Simulation summary

BaLa₂Ag (P4mm) was studied in r2SCAN, where its mean atomic volume equals 36.9 Å³/atom. CuIn4AlS8 (P-42m) was studied in PBEsol (remark: doubtful), where its direction-averaged hole mass mh (harmonic mean) equals 1.899 m₀.